SrPd₂As₂ (I4/mmm, tetragonal); PET-MAD-S 1.6 (machine-learned potential); formation energy -0.84 eV/atom
HfZr₃Si₄S₄ (I4mm, tetragonal); r²SCAN (remark: doubtful: it includes the strain energy of another functional's geometry); formation energy -1.33 eV/atom